Formula	Space group	Theory	ΔE$_{f}$ [eV/atom]
Mo5Ir3	Amm2	DFT-r2SCAN	-0.1
MgSi$_{7}$C$_{7}$	No. 156	DFT-PBEsol	-0.2
lutetium nickel oxide (LuNi$_{7}$O$_{12}$)	No. 204	DFT-r2SCAN	-1.4
LiTaIrIn intermetallic	No. 216	DFT-r2SCAN	-0.5
MoB$_{3}$As$_{5}$	No. 156	DFT-r2SCAN	-0.1
famatinite-type InGa$_{3}$N$_{4}$	-	DFT-HSE06	-0.4
Fe$_{2}$CoNi$_{5}$ intermetallic	No. 139	DFT-r2SCAN	-0.1
NaTl$_{2}$AgMo$_{9}$Se$_{11}$	No. 2	DFT-HSE06	-0.6